Simulation summary

Within DFT-r2SCAN, ordered Sn0.75Si0.25 (Pmma) is found to have a volume per atom of 31.1 Å³ per atom. Within PET-OMat-S (machine-learned potential), stannite Zn2CuInS4 is found to have a volume per atom of 20.9 Å³ per atom. Within DFT-PBEsol, CsZn2BO3Cl2 (R32) ((0001) in-plane biaxial strain of -0.5%) is found to have a volume per atom of 22.6 Å³ per atom. Within GAM, Zr4W (I4/m) (on the lattice of Ti4W) is found to have a calculated energy gap of 0.00 eV.